Computed values

[HSE06 with spin–orbit coupling] cubic HfMgF6 (Fm-3m, #225), negative charge carriers (e⁻): Seebeck coefficient at 900 K and a carrier concentration of 1e+18 cm⁻³ = -708 μV/K, Seebeck coefficient at 900 K and a carrier concentration of 1e+19 cm⁻³ = -510 μV/K, Seebeck coefficient at 900 K and a carrier concentration of 1e+20 cm⁻³ = -321 μV/K, Seebeck coefficient at 900 K and a carrier concentration of 1e+21 cm⁻³ = -179 μV/K
[r2SCAN with HSE06 band edges] Lu2Ti4O11 (C2/c), Nb on Ti's site, site 8f at 0.03 0.48 0.4: (+/0) defect level above the top of the valence band = 4.05 eV, (+/0) defect level below the bottom of the conduction band = 0.76 eV
[r2SCAN with spin–orbit coupling] tetragonal Al2IrRhCo2Mn2 (P-4m2, #115): m_orb(Ir) for M ∥ [110] = -0.074 μ_B
[r2SCAN] Ag5AuZn2 (Pbam), 197Au Mössbauer spectrum: Au quadrupole splitting = -0.88 mm/s, electric field gradient Vzz at Au = -8.13 ×10²¹ V/m², Au-site field-gradient asymmetry parameter = 0.38
[r2SCAN] AuSiAs (C2): electric field gradient Vzz at Au = 48.6 ×10²¹ V/m², Au-site field-gradient asymmetry parameter = 0.15, absolute value of eQV_zz/h at the gold nucleus = 643 MHz, frequency of the uppermost Au NQR line = 323 MHz
[r2SCAN+rVV10] La2O2Te (102)/Cu3NbSe4 (100): work of separation W_sep = 0.69 J/m^2, interfacial dipole shift = -1.46 eV
[r2SCAN] orthorhombic AlPt2MgSr2 (Ibam, #72): energy width ΔE of the hyperbolic window = 0.00 eV
[r2SCAN+rVV10] MgSnAsP (I212121): u_rms(Mg) along a at 298 K = 0.115 angstrom, Mg rms displacement from equilibrium along b, ⟨u_b²⟩^(1/2), at 298 K = 0.115 angstrom, rms displacement of Mg along c at 298 K = 0.120 angstrom, u_rms(Sn) along a at 298 K = 0.103 angstrom, Sn rms displacement from equilibrium along b, ⟨u_b²⟩^(1/2), at 298 K = 0.100 angstrom, rms displacement of Sn along c at 298 K = 0.096 angstrom
[r2SCAN with spin–orbit coupling] InRuO4 (P2/c): orbital moment μL of Ru for spins parallel to [1 0 −0.46] = -0.015 μ_B, orbital moment μL of Ru for b-axis magnetisation = -0.019 μ_B
[r2SCAN] hexagonal InAuPd3Sr (P-6m2, #187): Pd-site field-gradient asymmetry parameter = 0.03
[r2SCAN] monoclinic Sr2IrO8H8 (P2_1/c, #14): electric field gradient Vzz at Ir = -34.2 ×10²¹ V/m², Ir-site field-gradient asymmetry parameter = 0.76
[r2SCAN+rVV10] orthorhombic AuLaCaSe3 (Cmcm, #63), recoil-free γ-ray resonance absorption by gold-197: Au quadrupole splitting = 1.28 mm/s, electric field gradient Vzz at Au = 10.9 ×10²¹ V/m², Au-site field-gradient asymmetry parameter = 0.81
[r2SCAN with spin–orbit coupling] monoclinic Fe5As (C2/m, #12): magnetic anisotropy constant K = 0.026 MJ/m³, magnetic anisotropy ΔE = 0.0024 meV per magnetic atom
[r2SCAN] La3Al5S12 (Ia-3d), at 300 K: Γ_4ph as a percentage of Γ_total for heat-carrying phonons = 3, Wigner coherence term as a percentage of total κL = 15
[r2SCAN+rVV10] AcBr3 (10-10)/InSb (111)A: work of separation W_sep = 0.21 J/m^2, shortest interfacial contact distance = 3.46 angstrom, interfacial dipole shift = 0.32 eV
[r2SCAN] triclinic VCr4CsSe8 (P-1, #2): occupation n_5p per Cs atom = 6.0, mean energy of the filled cesium 5p states measured from the valence band edge = -8.96 eV, occupation n_3d per Cr atom = 4.7, mean energy of the filled chromium 3d states measured from the valence band edge = -2.44 eV, occupation n_3d per V atom = 3.6, mean energy of the filled vanadium 3d states measured from the valence band edge = -1.83 eV
[r2SCAN+rVV10] Sn (100)/MgAl2O4 (001): film–substrate separation = 3.09 angstrom
[r2SCAN shifted to the HSE06 gap with spin–orbit coupling] Rb2Bi2S3F2 (C2/m): direct-transition absorption coefficient α(589 nm) = 7.9 per μm
[G₀W₀@HSE06] sulvanite copper niobium sulfide, r²SCAN-relaxed geometry: calculated band gap = 3.02 eV
[r2SCAN] tetragonal Au4Ag2Sb (I4/mmm, #139), recoil-free γ-ray resonance absorption by gold-197: Au quadrupole splitting = 0.71 mm/s, electric field gradient Vzz at Au = 6.31 ×10²¹ V/m², Au-site field-gradient asymmetry parameter = 0.64
[HSE06 with spin–orbit coupling] hexagonal W2SeS3 (P-6m2, #187), negative charge carriers (e⁻): peak thermoelectric power factor per relaxation time at room temperature = 15 ×10¹⁰ W/(m K² s), peak thermoelectric power factor per relaxation time at 600 K = 43 ×10¹⁰ W/(m K² s), peak thermoelectric power factor per relaxation time at 900 K = 72 ×10¹⁰ W/(m K² s)
[r2SCAN] cubic AlCuCoHf (F-43m, #216): antiferromagnetic ordering temperature = 192 K, mean-field critical temperature = 237 K, ΘCW = -218 K, magnon energy bandwidth = 173 meV, spin-wave velocity vsw (maximum) = 86 km s⁻¹, minimum magnon velocity v_min = 62 km s⁻¹
[r2SCAN] cubic Zn4Ir4Ba3 (I-43m, #217): absolute value of eQV_zz/h at the iridium nucleus = 530 MHz, frequency of the uppermost Ir NQR line = 265 MHz
[GW (G₀W₀@r2SCAN)] tetragonal In3AgP2Se2 (P-4m2, #115): calculated lowest direct bandgap = 1.04 eV, calculated electronic band gap Eg with SOC included = 1.00 eV, calculated Eg^dir (with SOC) = 1.00 eV